DFT results

| Formula | Space group | Case | Functional | Calculated band gap [eV] |
|---|---|---|---|---|
| tetragonal Al$_4$PtRh$_3$(110) surface | No. 123 | 6.2-Å-thick slab | r2SCAN+SOC | 0.00 |